Computed values

PW91 gives a (1 1 0) slab of AlScGaN$_3$ (I4mm) (6.5 Å thick layer) an ionization potential of 4.25 eV.
DFT-PBEsol gives Sr$_3$CaHf$_2$Sn$_2$O$_{12}$ (P-4) a mass density of 6.866 g/cm³, an average nearest-neighbor distance of 2.152 Å, a lattice parameter a of 5.668 Å, a lattice parameter c of 8.200 Å, a mean separation ⟨d⟩ between strontium and its 8 closest neighbors of 2.708 Å and a mean separation ⟨d⟩ between calcium and its 8 closest neighbors of 2.665 Å.
revPBE gives ZrGa2-type TiAl$_2$ (remark: doubtful: it includes the strain energy of another functional's geometry) an enthalpy of formation of -0.43 eV atom⁻¹.
DFT-PBE gives a (1 0 0) slab of CeFeCoP$_2$ (I-4m2) (3.7 Å thick layer) (remark: doubtful) an electronic DOS in a window of about ±0.2 eV centered on the Fermi energy of 1.146 states/eV per atom.
DFT-PBEsol predicts that the (11-20) surface of SnSi2Ge3 (P3m1) (4.1 Å film, hydrogen-capped) has an ionization potential of 4.96 eV.
optB86b-vdW gives Nb2GeS (Imm2) an average Fermi velocity of 3.371 10⁵ m/s.
DFT-PBE gives the neutral $\mathrm{As_{In}}$ defect in BiInAsSb (R3m) (supercell of 28 atoms) an electronic DOS in a window of about ±0.4 eV centered on the Fermi energy of 0.515 states/eV per atom.
DFT-PBEsol gives the neutral $\mathrm{V_{Ru}}$ defect (site 1 of 3) in Ru$_5$CuAl$_6$ (Cmmm) (24-site supercell, all Δμ = 0 relative to the elemental phases) an E$_f$ of 1.74 eV.
DFT-PBEsol gives the neutral $\mathrm{V_{Nb}}$ defect (site 2 of 2) in ordered Ta$_{0.25}$Nb$_{0.75}$N (P-6m2) (32-site supercell, all Δμ = 0 relative to the elemental phases) an E$_f$ of 4.01 eV.
PBE+D3(BJ) gives a (1 1 0) slab of zinc-blende CdSe (F-43m) (6.5 Å thick layer) (remark: doubtful: it includes the strain energy of another functional's geometry) an E$_{surf}$ of 0.48 J/m^2.
DFT-HSE06 predicts that the (11-20) surface of Sc3AlN4 (R-3m) (7.8 Å film) has an electron affinity of 2.59 eV.
SevenNet-0 (machine-learned potential) gives a (11-20) slab of ScAuGe (P6$_3$mc) (4.4 Å thick layer) an E$_{surf}$ of 1.00 J/m^2.
PBE+D3(BJ) gives Se_S (site 4 of 6) in PdTiMoS₆ (Cm) (1 out of 18) an electronic DOS in a window of about ±0.4 eV centered on the Fermi energy of 0.241 states/eV per atom.
MACE-MPA-0 (machine-learned potential) predicts that Zn$_4$Hg$_4$S$_4$TeSe$_3$ (P3m1) has an arithmetic mean of the Voigt and Reuss shear moduli of 18.02 GPa, a Hill-averaged Young's modulus of 48.21 GPa, an elastic tensor component C$_{11}$ of 71.39 GPa, an elastic tensor component C$_{12}$ of 37.89 GPa, an elastic tensor component C$_{13}$ of 32.20 GPa and an elastic tensor component C$_{33}$ of 102.0 GPa.
DFT-PBEsol predicts that TiPtSi$_2$ (Pmn2$_1$) (remark: doubtful: it includes the strain energy of another functional's geometry) has an enthalpy of formation of -0.65 eV atom⁻¹.
SCAN predicts that a (100) surface slab of ZrO$_2$ (approximately 8 Å thick) has an ionization potential of 7.69 eV.